compound & case & theory & remark & coverage-induced change in adsorption energy from the clean surface (positive if weaker) [eV] \\
\hline
chd adsorbed on Ru(0001) precovered with 11.8 F per nm² & 1.02 nm² cell, chd: 1,3-cyclohexadiene & RPBE//rev-vdW-DF2 & the same calculation in rev-vdW-DF2 missed its lab check on clean surfaces; includes a transfer of charge that depends on the cell, and is probably overstated; it binds differently on the clean surface & 0.28 \\